Simulation summary

Ta$_2$W$_3$Mo$_2$, (10$\bar{1}$1) surface slab, thickness ≈ 11 Å, indices referred to the ordered cell, Al substituted for the outermost Ta | LDA | work function: 4.34 eV
LaPd2Sn2 in C2/m, (010) surface, 10.2 Å film | vdW-DF-C09 | work function: 3.83 eV
Mg$_4$Pt$_2$Ga$_3$ in C2/m, (110)-oriented surface, t$_{film}$ = 8.1 Å | WC | work function: 3.76 eV
Ba$_2$SrGe$_6$ in Immm, (100)-oriented surface, t$_{film}$ = 7.0 Å | PBEsol | work function: 3.29 eV
Co$_2$AlGe$_2$, (0001) surface slab, thickness ≈ 9 Å, indices referred to the ordered cell, Ga substituted for the outermost Ge | rVV10 | work function: 4.90 eV
Ag$_5$Zn$_2$Ga$_4$ in C2/m, (100)-oriented surface, t$_{film}$ = 9.2 Å | LDA | work function: 4.62 eV
V$_7$W$_2$Mo$_2$ in C2/m, (100)-oriented surface, t$_{film}$ = 16.2 Å | HSE06 | work function: 3.39 eV
SrLa$_3$Zn$_2$ in P4/mmm, (101)-oriented surface, t$_{film}$ = 14.5 Å | r2SCAN | work function: 3.04 eV